Formula; Symmetry; observed; Functional; Result
Al4Ir3; R-3m, no. 166; -; r²SCAN; V/N 14.8 Å^3/atom
C15H19ClN2OS; P-1; -; r2SCAN+rVV10; "S quadrupolar coupling constant CQ (absolute value) 34.2 MHz; highest-frequency S NQR line 18.5 MHz; principal component of the electric field gradient at the chlorine site 34.5 ×10²¹ V/m²; EFG asymmetry (Cl) 0.13; Cl quadrupolar coupling constant CQ (absolute value) 68.2 MHz; highest-frequency Cl NQR line 34.2 MHz"
W6B4C; Pbam, no. 55; -; r²SCAN; "interband contribution to ε2 at 3 eV 19; interband contribution to ε2 at 5 eV 12"
pyrite-type PdS2; -; PdS2 (Pbca): formation enthalpy = -81.2 kJ/mol, or -0.281 eV/atom (298 K); r²SCAN; enthalpy of formation -0.27 eV/atom